DFT results

Pca2_1 HfO2 (011) slab in vacuum (12 cation layers), polar axis c, with 1 × (F⁻ added on the positive face and O replaced by F on the negative face) per 37 Å² cell
functional: one-shot HSE06 on r²SCAN+rVV10 orbitals and geometries
remark: not checked against measurements
E_surf (mean of both faces, relative to the crystal and free HF and H2O at 0 K): 0.92 J/m^2
energy with respect to the bulk monoclinic (P21/c) phase and isolated HF and H2O molecules at 0 K: 248.7 meV per cation
total energy of the corresponding bulk phase relative to the bulk m-phase (P21/c): 71.9 meV per cation
reaction energy per pair of surface charges added to the bare film, consuming HF and releasing H2O (negative = favorable): -4.824 eV
shift in bulk-based ionization potential from the bare-slab value (averaged over both surfaces): 0.98 eV

M-phase (P21/c) ZrO2 (011) film with 8 layers of metal ions and vacuum on both sides, with 1 NH3 taken up on each face per 38 Å² cell
functional: LDA on r²SCAN+rVV10 geometries
remark: not checked against measurements
E_surf (mean of both faces, relative to the crystal and free NH3 at 0 K): 0.93 J/m^2
relative energy (references: bulk monoclinic P21/c and free NH3, 0 K): 275.6 meV per cation
E_ads per NH3 on the clean slab (negative if exothermic): -1.794 eV

a free-standing (100) film of 6 cation layers cut from antipolar orthorhombic (Pbca) Hf0.5Zr0.5O2, indexed on a 10.0 × 5.2 × 5.1 Å cell, Hf and Zr in alternate planes, at -3% biaxial strain, bare
functional: PBEsol on r²SCAN+rVV10 geometries
remark: not checked against measurements; it may have no barrier to the lower form; only metastable
E_surf (mean of both faces, relative to the equally strained crystal): 1.88 J/m^2
energy relative to the unstrained bulk monoclinic (P21/c) phase: 602.0 meV per cation
magnitude of the vacuum potential step across the slab: 0.02 eV